Simulation summary

r²SCAN+rVV10 predicts that the (10-10) surface of Ca2MgAg3 in P-3m1 (13.0 Å film) has a surface energy of 0.92 J/m2.

r²SCAN+rVV10 gives a Si_{Al} center in Al8Cu3Ru in Pm-3m, #221 (site fraction 1/32) a substitution energy of 0.12 eV.

HSE06 gives a Ni4Ti(1 1 0) slab in I4/m, #87 (15.9 Å thick layer) a density of states within about 0.2 eV of the Fermi level of 0.647 states/eV per atom.

optB88-vdW predicts that a Va_{Ga}⁰ center (5-fold site) in Ga2PdIrLa in P4/nmm, #129 (30-atom supercell) has a density of states within about 0.4 eV of the Fermi level of 0.626 states/eV per atom.